DFT results

[MS-PBEl] In3Ga3PSb5 (No. 25): density of electronic states g(E) within roughly 0.4 eV on either side of the Fermi level = 0.393 states/eV per atom
[r2SCAN+D3(BJ)] TaW2S6 (No. 8), +1.6% uniaxial strain along [010], other dimensions held: average nearest-neighbor distance = 2.414 Å, shortest Ta–X distance (X in the first shell) = 2.445 Å, distance from Ta to its farthest first-shell neighbor = 2.467 Å
[r2SCAN-L] MoAs2 (No. 12): density of electronic states g(E) within roughly 0.2 eV on either side of the Fermi level = 0.362 states/eV per atom
[TASK] NaTlMnH6 (No. 216) (remark: not the ground state): max. atomic spin moment ms = 3.303 μB
[HSE06] Ti3GaC (No. 221), +1.5% biaxial strain in the (001) plane: calculated Eg = 0.0 eV
[MACE-MPA-0 (machine-learned potential)] V2NiAl2B2 (Cmmm): V/N = 11 Å^3/atom
[r2SCAN] C36H30S6 (No. 2): calculated Eg = 1.3 eV
[r2SCAN] Hf3CdHg2Ga6 (No. 12): density of electronic states g(E) within roughly 0.4 eV on either side of the Fermi level = 0.307 states/eV per atom
[r2SCAN] ZrSi5Ge6 (No. 156): V/N = 23 Å^3/atom
[r2SCAN] Sr2RhAl (R3m): elastic modulus C13 = 10.10 GPa, elastic modulus C33 = 35.61 GPa, elastic modulus C44 = 4.41 GPa, νH = 0.355, aggregate compressional wave velocity VP = 3.226 km s⁻¹, S-wave velocity of the polycrystalline material = 1.527 km s⁻¹
[HSE06] Mg2CrTaN4 (P2/m), -0.75% uniaxial strain along [100]: calculated Eg = 1.6 eV
[r2SCAN] TiIrCu4 (F-43m), +2.4% biaxial strain in the (001) plane, other dimensions held: density of electronic states g(E) within roughly 0.2 eV on either side of the Fermi level = 0.806 states/eV per atom, mean biaxial stress (tension positive) = 9.669 GPa
[PBEsol] In3S4 (Cmmm), -1% uniaxial strain along [010]: density of electronic states g(E) within roughly 0.2 eV on either side of the Fermi level = 0.136 states/eV per atom, axial stress under uniaxial loading (tensile positive) = -1.075 GPa
[vdW-DF-C09] Ba6AlSbP (No. 174): density of electronic states g(E) within roughly 0.2 eV on either side of the Fermi level = 0.749 states/eV per atom
[r2SCAN] D8m Mo5Si3, -0.75% uniaxial strain along [110]: density of electronic states g(E) within roughly 0.4 eV on either side of the Fermi level = 0.611 states/eV per atom, energy relative to the unstrained structure = 1.016 meV/atom, axial stress under uniaxial loading (tensile positive) = -2.925 GPa
[PBEsol+D3(BJ)+SOC] Y2Pt2In (No. 127), +1.5% biaxial strain in the (001) plane: calculated Eg = 0.0 eV
[PBEsol] CoNi3Ge2 (No. 99): density of electronic states g(E) within roughly 0.2 eV on either side of the Fermi level = 0.657 states/eV per atom
[r2SCAN] Sr2AgAuBi2 (No. 115), -1% uniaxial strain along [100]: V/N = 30 Å^3/atom
[r2SCAN] Pb2CdSnTe4 (No. 139) (remark: doubtful): density of electronic states g(E) within roughly 0.4 eV on either side of the Fermi level = 0.133 states/eV per atom
[HSE06] In6GaP2Sb5 (R3m), at 1.5 GPa: calculated Eg = 0.0 eV
[r2SCAN] Y2MnZrS6 (No. 146): orientationally averaged effective hole mass (harmonic average) = 1.108 m_e, max. atomic spin moment ms = 4.409 μB
[rMS-RPBEl] Ag2AlO4 (No. 88), on the lattice of Ag2InO4 (remark: doubtful: the average over energy may be far from the value at the Fermi level itself, and can even change the other way): density of electronic states g(E) within roughly 0.4 eV on either side of the Fermi level = 0.535 states/eV per atom
[HSE06+D3(BJ)] In5BiS9 (Cm): calculated Eg = 2.0 eV
[PBEsol] Pd2CuSn (P4/mmm), at 6 GPa: density of electronic states g(E) within roughly 0.2 eV on either side of the Fermi level = 0.368 states/eV per atom, mean magnitude of the group velocity on the Fermi surface = 7.258 10⁵ m/s
[r2SCAN] Fe7Co (No. 47): magnetic moment = 2.5 μ_B/atom
[r2SCAN+rVV10] HfPtS3Te (No. 156), +4.5% uniaxial strain along [0001]: average lateral strain = -0.278 %
[SG4] AgLi2AsTe4 (No. 121): formation energy per atom = -0.2 eV atom⁻¹
[r2SCAN] SrSnF6 (No. 166) (remark: doubtful: the cell is unstable against strain in DFT): K0 = 65 GPa
[r2SCAN] Nb3C (Cmcm): ρ_calc = 8.345 g/cm^3, average nearest-neighbor distance = 2.398 Å, length of lattice vector a = 3.256 Å, unit cell dimension b = 9.405 Å, cell length c = 7.558 Å, mean first-shell distance ⟨R⟩ for the Nb site = 2.771 Å
[rev-vdW-DF2] ordered MoS0.5Te1.5 (No. 156), +2% biaxial strain in the (0001) plane: V/N = 24 Å^3/atom
[SevenNet-l3i5 (machine-learned potential)] Fe3Co4Ga2 (No. 164): formation energy per atom = -0.2 eV atom⁻¹
[HSE06+D3] SnZrBr6 (No. 12): calculated Eg = 2.6 eV